bare W(110) surface, surface W atom (bonded to 10 W, and to S of the adsorbate; 0.1 Å above the adsorbate-free surface's top heavy atom; one of 2 alike) beside intact adsorbed MeSH, θ = 0.88 nm⁻² | r2SCAN+rVV10 (remark: at best metastable, as a reacted form is lower) | min. W-W bond distance 2.70 angstrom | largest bonded W–W distance 3.19 angstrom | W–S bond length to the adsorbate 2.43 angstrom